Calculations on BaIn$_2$Al (#63) with r²SCAN yield a volume-normalized absorption cross section of a small nanosphere in water (400–700 nm) of 11 μm²/μm³ and a volume-normalized absorption cross section of a small nanosphere in water (700–1350 nm) of 4.7 μm²/μm³. Calculations on Sc$_2$IrPd$_3$Ge$_4$ (#115) with r²SCAN yield a volume-normalized absorption cross section of a small nanosphere in water (400–700 nm) of 17 μm²/μm³ and a volume-normalized absorption cross section of a small nanosphere in water (700–1350 nm) of 5.0 μm²/μm³. With r²SCAN, we obtain for PdPtZn2 (Fm-3m) a volume-normalized absorption cross section of a small nanosphere in water (400–700 nm) of 25 μm²/μm³ and a volume-normalized absorption cross section of a small nanosphere in water (700–1350 nm) of 4.8 μm²/μm³. With r²SCAN, we obtain for LaHfSn$_3$ (#194) a volume-normalized absorption cross section of a small nanosphere in water (400–700 nm) of 13 μm²/μm³ and a volume-normalized absorption cross section of a small nanosphere in water (700–1350 nm) of 4.2 μm²/μm³. Calculations on CaYAgAu (#216) with r²SCAN yield a volume-normalized absorption cross section of a small nanosphere in water (400–700 nm) of 37 μm²/μm³ and a volume-normalized absorption cross section of a small nanosphere in water (700–1350 nm) of 6.2 μm²/μm³. Calculations on Zr$_6$CO$_2$N$_3$ (#12) with r²SCAN yield a volume-normalized absorption cross section of a small nanosphere in water (400–700 nm) of 37 μm²/μm³ and a volume-normalized absorption cross section of a small nanosphere in water (700–1350 nm) of 2.6 μm²/μm³. Calculations on TiNbCP (#187) with r²SCAN yield a volume-normalized absorption cross section of a small nanosphere in water (400–700 nm) of 12 μm²/μm³ and a volume-normalized absorption cross section of a small nanosphere in water (700–1350 nm) of 4.2 μm²/μm³. Calculations on Y2TiRh4Ge3 (P-4m2) with r²SCAN yield a volume-normalized absorption cross section of a small nanosphere in water (400–700 nm) of 14 μm²/μm³ and a volume-normalized absorption cross section of a small nanosphere in water (700–1350 nm) of 5.5 μm²/μm³. Calculations on ScPt$_6$Al (#123) with r²SCAN yield a volume-normalized absorption cross section of a small nanosphere in water (400–700 nm) of 9.1 μm²/μm³ and a volume-normalized absorption cross section of a small nanosphere in water (700–1350 nm) of 4.2 μm²/μm³. Calculations on RhPd$_2$Al$_2$ (#65) with r²SCAN yield a volume-normalized absorption cross section of a small nanosphere in water (400–700 nm) of 22 μm²/μm³ and a volume-normalized absorption cross section of a small nanosphere in water (700–1350 nm) of 6.2 μm²/μm³. With r²SCAN, we obtain for Ca$_3$Pt$_4$Ga$_4$ (#217) a volume-normalized absorption cross section of a small nanosphere in water (400–700 nm) of 26 μm²/μm³ and a volume-normalized absorption cross section of a small nanosphere in water (700–1350 nm) of 5.6 μm²/μm³. With r²SCAN, we obtain for SrNiZnGe$_2$ (#119) a volume-normalized absorption cross section of a small nanosphere in water (400–700 nm) of 14 μm²/μm³ and a volume-normalized absorption cross section of a small nanosphere in water (700–1350 nm) of 11 μm²/μm³. Calculations on HfPt$_4$Cu$_3$ (#139) with r²SCAN yield a volume-normalized absorption cross section of a small nanosphere in water (400–700 nm) of 11 μm²/μm³ and a volume-normalized absorption cross section of a small nanosphere in water (700–1350 nm) of 5.1 μm²/μm³. With r²SCAN, we obtain for Sc$_5$Cu$_4$Au (#123) a volume-normalized absorption cross section of a small nanosphere in water (400–700 nm) of 27 μm²/μm³ and a volume-normalized absorption cross section of a small nanosphere in water (700–1350 nm) of 8.7 μm²/μm³. With r²SCAN, we obtain for Ta$_3$GaB$_2$ (#194) a volume-normalized absorption cross section of a small nanosphere in water (400–700 nm) of 12 μm²/μm³ and a volume-normalized absorption cross section of a small nanosphere in water (700–1350 nm) of 4.7 μm²/μm³. With r²SCAN, we obtain for Y$_2$ScRhGa$_3$Ge$_2$ (#38) a volume-normalized absorption cross section of a small nanosphere in water (400–700 nm) of 10 μm²/μm³ and a volume-normalized absorption cross section of a small nanosphere in water (700–1350 nm) of 2.9 μm²/μm³. With r²SCAN, we obtain for Mg4RhGa (C2/c) a volume-normalized absorption cross section of a small nanosphere in water (400–700 nm) of 16 μm²/μm³ and a volume-normalized absorption cross section of a small nanosphere in water (700–1350 nm) of 3.1 μm²/μm³. With r²SCAN, we obtain for HfZrFeRh (#216) a volume-normalized absorption cross section of a small nanosphere in water (400–700 nm) of 14 μm²/μm³ and a volume-normalized absorption cross section of a small nanosphere in water (700–1350 nm) of 5.9 μm²/μm³. Calculations on HfZr$_2$Ge$_2$ (#127) with r²SCAN yield a volume-normalized absorption cross section of a small nanosphere in water (400–700 nm) of 13 μm²/μm³ and a volume-normalized absorption cross section of a small nanosphere in water (700–1350 nm) of 6.1 μm²/μm³. With r²SCAN, we obtain for Nb5Pt4Zn (P4/mmm) a volume-normalized absorption cross section of a small nanosphere in water (400–700 nm) of 12 μm²/μm³ and a volume-normalized absorption cross section of a small nanosphere in water (700–1350 nm) of 4.0 μm²/μm³. Calculations on Nb$_2$Zn$_3$Al (#166) with r²SCAN yield a volume-normalized absorption cross section of a small nanosphere in water (400–700 nm) of 12 μm²/μm³ and a volume-normalized absorption cross section of a small nanosphere in water (700–1350 nm) of 5.2 μm²/μm³. Calculations on Y$_3$Cu$_4$Zn$_4$ (#71) with r²SCAN yield a volume-normalized absorption cross section of a small nanosphere in water (400–700 nm) of 22 μm²/μm³ and a volume-normalized absorption cross section of a small nanosphere in water (700–1350 nm) of 4.0 μm²/μm³. With r²SCAN, we obtain for SrMg5Ga2 (Immm) a volume-normalized absorption cross section of a small nanosphere in water (400–700 nm) of 12 μm²/μm³ and a volume-normalized absorption cross section of a small nanosphere in water (700–1350 nm) of 4.6 μm²/μm³. Calculations on TiWMnFe (F-43m) with r²SCAN yield a volume-normalized absorption cross section of a small nanosphere in water (400–700 nm) of 8.3 μm²/μm³ and a volume-normalized absorption cross section of a small nanosphere in water (700–1350 nm) of 3.2 μm²/μm³. With r2SCAN+rVV10, we obtain for La$_6$Sb$_3$P$_2$Se (#12) a volume-normalized absorption cross section of a small nanosphere in water (400–700 nm) of 11 μm²/μm³ and a volume-normalized absorption cross section of a small nanosphere in water (700–1350 nm) of 3.7 μm²/μm³. Calculations on Sn$_3$As$_2$P (#139) with r²SCAN yield a volume-normalized absorption cross section of a small nanosphere in water (400–700 nm) of 7.2 μm²/μm³ and a volume-normalized absorption cross section of a small nanosphere in water (700–1350 nm) of 4.8 μm²/μm³. Calculations on Eu$_4$As$_2$O (#139) with r2SCAN+rVV10 yield a volume-normalized absorption cross section of a small nanosphere in water (400–700 nm) of 9.1 μm²/μm³ and a volume-normalized absorption cross section of a small nanosphere in water (700–1350 nm) of 8.7 μm²/μm³. Calculations on LaZn$_2$Ge (#123) with r²SCAN yield a volume-normalized absorption cross section of a small nanosphere in water (400–700 nm) of 18 μm²/μm³ and a volume-normalized absorption cross section of a small nanosphere in water (700–1350 nm) of 3.3 μm²/μm³. With r²SCAN, we obtain for Ca2Zn3Al5 (P-4m2) a volume-normalized absorption cross section of a small nanosphere in water (400–700 nm) of 11 μm²/μm³ and a volume-normalized absorption cross section of a small nanosphere in water (700–1350 nm) of 4.9 μm²/μm³. With r2SCAN+rVV10, we obtain for As$_3$Se$_4$ (#12) a volume-normalized absorption cross section of a small nanosphere in water (400–700 nm) of 6.5 μm²/μm³ and a volume-normalized absorption cross section of a small nanosphere in water (700–1350 nm) of 2.3 μm²/μm³. Calculations on Pd4Cu5 (I4/mmm) with r²SCAN yield a volume-normalized absorption cross section of a small nanosphere in water (400–700 nm) of 20 μm²/μm³ and a volume-normalized absorption cross section of a small nanosphere in water (700–1350 nm) of 4.7 μm²/μm³. With r²SCAN, we obtain for CaMn$_4$P$_{12}$ (#204) a volume-normalized absorption cross section of a small nanosphere in water (400–700 nm) of 6.7 μm²/μm³ and a volume-normalized absorption cross section of a small nanosphere in water (700–1350 nm) of 5.0 μm²/μm³.